Calculated properties

We ran ωB97M-V/SMD//B3LYP-D4 on the aqueous cleavage of the Si-O bond of Si(CH2Cl)(OH)2-OSiH3 (a cluster model of a low-k film or a silane's monolayer) by water (helped by H3PO4) (3 additional explicit water molecules, 1 M etchant, associative mechanism) (remark: this method missed its lab check; in ωB97M-V/SMD it lies below a neighboring minimum, so is no barrier from that side) and found that its Gibbs energy of the first transition state relative to the separated reactants (Si-O forms and H transfer, 25 °C) is 85.1 kJ/mol and its Gibbs energy of the second transition state relative to the separated reactants (Si-O breaks and H transfer, 25 °C) is 89.6 kJ/mol.
We ran HSE06 on r2SCAN geometries (VASP) on Si-site In at the (111) ISF in SiC in F-43m (q = -1, with respect to the same defect in the bulk on the polar fault's low-energy side) (remark: not checked against measurements; uncertain by about 0.01 eV from the potential step across the fault) and found that its site energy (0.3 Å from the fault's middle towards the cation face, in hexagonal stacking) is 0.038 eV and its site energy (2.2 Å from the fault's middle towards the anion face, in hexagonal stacking) is -0.048 eV.
We ran DD-RSH-CAM on S replacing O (SO) in tetragonal HfO2 (remark: this charge state isn't settled) and found that its distance from the S atom to its nearest neighbour, Hf (charge -2) is 2.40 Å, its displacement of the S atom from the lattice site (charge -2) is 0.44 Å, its distance from the S atom to its nearest neighbour, Hf (charge -4) is 2.39 Å and its displacement of the S atom from the lattice site (charge -4) is 0.31 Å.
When the gas-phase dissociative ionization e⁻ + IrCp(NCMe) → IrCp⁺ + MeCN + 2 e⁻ (NCMe: acetonitrile) is calculated with PBE0-D3(BJ)//ωB97X-D3(BJ) (remark: not checked against measurements), the thermochemical threshold energy at 0 K is 8.35 eV.
When aqueous-phase scission of the indium–arsenic bond in In(OH)2(H2O)-AsH2 (a molecular model for InAs) by HF (3 additional explicit water molecules, 1 M etchant, pathway in which the metal first binds the incoming group) is calculated with ωB97M-V/SMD//B3LYP-D4 (remark: this method missed its lab check; the metal has fewer neighbors than in many solids, so may react far more easily than its film; the metal may hold too few waters; ωB97M-V's barriers on metals are below measured ones), the Gibbs energy barrier at 25 °C (largest rise from the reactants or any minimum reached first, even off the path) is 97.7 kJ/mol and the log10 of the Eyring rate per bond in s⁻¹ (25 °C, 1 mol/L of etchant) is -4.3.
We ran harmonic transition-state theory on RPBE//rev-vdW-DF2 on the reaction MoCp(CO)2(NO)* → Mo(cyclo[CCHCHCHCH])(CO)2(NO)* + H* on Mo(110) precovered with 1.1 (Cp) per nm² (slab cell with a surface area of 1.75 nm²) (remark: it may split as it lands; the barrier may be too high, as the path starts above the reactants' lowest state; may be too fast, as any rise to the separated fragments isn't counted) and found that its log10 of the forward rate constant in s⁻¹ (200 °C) is -11.7, its log10 of the forward rate constant in s⁻¹ (300 °C) is -7.4 and its log10 of the forward rate constant in s⁻¹ (400 °C) is -4.4.
When one F atom captured by the Ni monovacancy in NiSi in Pnma (fluorine with 2 Si in its first coordination shell) is calculated with PBEsol on rescaled r2SCAN geometries (remark: not checked against measurements), the binding energy of interstitial F to the vacancy (positive if they attract, without zero-point energy) is 2.03 eV and the binding energy of interstitial F to the vacancy (positive if they attract, with zero-point energy from r2SCAN) is 2.04 eV.
When a free-standing 0.64 nm diameter [0001] nanowire of Os in P63/mmc (10 atoms per repeat, 300 K, current along the wire) is calculated with PBEsol + non-self-consistent spin-orbit coupling on rescaled r2SCAN geometries (remark: not checked against measurements; functionals differ widely on its moments; run without spin, though it may be magnetic), the ballistic conductance is 4.95 G₀, the ballistic conductance per cross-sectional area is 1.19 ×10¹⁵ S/m², the ratio to the bulk's ballistic conductance per area is 0.851 and the ratio to the bulk's conductivity (at the same constant relaxation time) is 0.345.
When the recoil ejection of Br from the surface of H/Si(111) (initially one H atop each surface Si) with 5.2 × 10¹⁴ cm⁻² of the H replaced by Br (outward normal impulse on an outermost bromine atom bound to 1 surface silicon atom, 1.15 nm² simulation cell at 0 K) is calculated with PBEsol on r2SCAN geometries (remark: the same calculation in r2SCAN missed its lab check on differences between elements' cohesive energies), the frozen-atom removal energy (to take neutral Br far away with every atom frozen) is 3.76 eV.
We ran harmonic transition-state theory on rev-vdW-DF2 on the reaction CoCp2* → Co(Cp)* + (Cp)* on Co(0001) (remark: this method missed its lab check on barriers; it probably has a faster way to split; the saddle is mainly another motion than the bond's breaking) and found that its log10 of the forward rate constant in s⁻¹ (200 °C) is 3.2, its log10 of the forward rate constant in s⁻¹ (300 °C) is 4.7, its log10 of the forward rate constant in s⁻¹ (400 °C) is 5.8, its log10 of the backward rate constant in s⁻¹ (300 °C, per site at unit coverages) is -9.5 and its log10 of the reaction probability per collision from the gas (300 °C) is -1.2.
When Fe replacing Ge (FeGe) in zinc-blende GeSi in F-43m is calculated with hybrid DFT (HSE06) (remark: this method missed its lab check on levels), the zero phonon line (hole capture at charge -1) is 0.65 eV, the relaxation energy (hole capture at charge -1) is 0.07 eV, the emission peak if radiative (hole capture at charge -1) is 0.58 eV and the emission width at 300 K (hole capture at charge -1) is 0.14 eV.
When an O atom (bonded to 4 In; 3.55 Å from the defect) at an O vacancy (charge 0; the missing O was bonded to 2 In and 2 Zn; nearest metals In at 1.7 Å, Zn at 1.8 Å, In at 2.4 Å, Ga at 3.0 Å and Zn at 3.5 Å) in amorphous-phase InGaZnO4 is calculated with LAK on r2SCAN geometries (remark: such values missed their lab check; a learned potential made the glass; includes a lasting rearrangement of the glass), the quadrupole coupling C_Q of ¹⁷O is -2.31 MHz.
When an O atom (neighbours Ga at 1.91 Å (which has 4 O), In at 2.10 Å (6 O), In at 2.11 Å (5 O); 2.44 Å from the defect) at an O vacancy holding one H (charge -1; as H on metal; the missing O was bonded to 2 In and 2 Ga; nearest metals Ga at 2.0 Å, In at 2.1 Å, In at 2.2 Å, Ga at 2.2 Å and In at 3.5 Å) in non-crystalline In–Ga–Zn oxide with [In]:[Ga]:[Zn] = 3:2:1 is calculated with LAK ΔSCF on r2SCAN geometries (remark: not checked against measurements; a learned potential made the glass; metals trap two of the electrons, and in HSE06 such forms are almost never as stable as charge +1; without the cell's charged background, about 0.2 eV higher per unit of positive charge), the core-level O 1s binding-energy shift (relative to its element's mean in the defect-free film) is -0.67 eV.
We ran rev-vdW-DF2 on an ordered monolayer of the phosphonic acid C8H19O3P (R-PO(OH)2 → RPO3* + H2, R = octyl) on bare Cu(111) (remark: not checked against measurements; a small difference, which magnifies errors) and found that its reaction energy per added molecule (on going from 3.64 to 4.55 per nm², negative if favourable) is -2.6 eV.
When a supported Ag_5 cluster on bare ZrN(100) (without surface reaction) is calculated with r2SCAN+rVV10 (remark: this method missed its lab check; a larger cell may hold a lower, longer shape; the program warned about an electronic state), the energy of the heaped or upright form less the flat-lying form is 0.54 eV.
When one CO molecule in amorphous silicon oxycarbide with 9% C and no H (modelled as Si42C10O64) (at one cell's lowest site, centred 3.23 Å from the nearest atom of the undisturbed glass, closest contact C to O 3.12 Å) is calculated with rev-vdW-DF2 on r2SCAN+rVV10 geometries (remark: not checked against measurements; the glass is a bond-switching model; for the intact gas, which may also react with the glass), the solution energy (from the free gas, negative if bound) is -0.33 eV.
We ran rev-vdW-DF2 on Al(N(CH3)2)2(acetylacetonate) adsorbed on IrAl(110) with mixed Al–Ir termination (acac: acetylacetonate) (remark: this method missed its lab check on binding energies) and found that its harmonic free energy of adsorption at 10 Pa (200 °C) is -0.79 eV, its harmonic free energy of adsorption at 10 Pa (300 °C) is -0.41 eV and its harmonic free energy of adsorption at 10 Pa (400 °C) is -0.02 eV.
We ran r2SCAN + SOC + Boltzmann transport with a constant mean free path on HgTl in Pm-3m (r²SCAN geometry) (remark: the same calculation in r2SCAN missed its lab check) and found that its ordinary weak-field Hall coefficient at 295 K (negative if electron-like) is -2.54 ×10⁻¹⁰ m³/C.
We ran r2SCAN+rVV10 on a C atom (bonded to H and 2 C, and to 2 Ir of the surface) of intact adsorbed (1,3-cyclohexadiene)(methylcyclopentadienyl)iridium on adsorbate-free Ir (111) facet (coverage 0.98 × 10¹⁴ cm⁻²) (remark: partly dissociated, with a bond stretched by over 18%) and found that its bond length C-H is 1.18 Å, its shortest bond length C-C is 1.44 Å, its longest bond length C-C is 1.49 Å, its shortest bond length C-Ir (to the surface) is 2.19 Å, its longest bond length C-Ir (to the surface) is 2.28 Å and its height above the adsorbate-free surface's top heavy atom is 1.9 Å.
When the model's 2 Si atoms bonded to two Si, one H and one O in the Si in a stack of HfSiO4 on Si(001) is calculated with PBEsol on HSE06 geometries (remark: atoms' shifts narrowly missed their lab check; one small model of the interface; the frozen core made Si's shifts 12% too large in test molecules), the mean initial-state Si 2p binding-energy shift (relative to the mean line inside the Si) is 0.23 eV, the lowest initial-state Si 2p binding-energy shift (relative to the mean line inside the Si) is 0.16 eV and the highest initial-state Si 2p binding-energy shift (relative to the mean line inside the Si) is 0.31 eV.
We ran PBEsol ΔSCF on r2SCAN+rVV10 geometries on an S atom (bonded to C, and to Al and Ni of the surface) of intact adsorbed COS on bare NiAl (110) substrate (coverage 1.08 × 10¹⁴ cm⁻²) (remark: not checked against measurements; at best metastable, as a reacted form is lower) and found that its core-level S 2p3/2 binding-energy shift (relative to S bonded to C in gaseous COS, after adding the adsorbate-free surface's work function) is -3.82 eV.
We ran DFT (r2SCAN) on Ru replacing Al (RuAl) in rhombohedral LaAlO3 in R-3c and found that its distance from the Ru atom to its nearest neighbour, O (charge 0) is 2.00 Å, its displacement of the Ru atom from the lattice site (charge 0) is 0.00 Å, its distance from the Ru atom to its nearest neighbour, O (charge -1) is 2.05 Å and its displacement of the Ru atom from the lattice site (charge -1) is 0.00 Å.
When ε1-Cu3Ge (upper face (001), I along [100], single grain, diffuse surfaces (p = 0), lattice parameters with a less than b) is calculated with r2SCAN + a Boltzmann size-effect model (remark: not checked against measurements; its bulk resistivity comes from a calculation that missed its lab check), the thin-film resistivity at 295 K (5 nm thick) is 12.4 μΩ cm, the thin-film resistivity at 295 K (10 nm thick) is 9.41 μΩ cm and the thin-film resistivity at 295 K (20 nm thick) is 7.74 μΩ cm.
We ran HSE06-D3(BJ)//r2SCAN+rVV10 on a neutral Ga atom on Si's site in clean 2×1-reconstructed Si(001) with two top layers of Ge (in-plane supercell area 2.36 nm²) (remark: r2SCAN+rVV10 missed its lab check; includes a rearrangement of the surface; its electronic state is in doubt) and found that its segregation energy from the ninth atomic layer to the third atomic layer (under a dimer row) (negative if favourable) is -0.55 eV.